formula, case, method, Bader charge of the Ca atom [e], length of the Ca atom's shortest bond to the surface [Å]
pristine CaO(100) surface, "top Ca atom (originally bonded to 5 O), in-plane supercell area: 1.37 nm2", r²SCAN+rVV10, 1.54, 2.35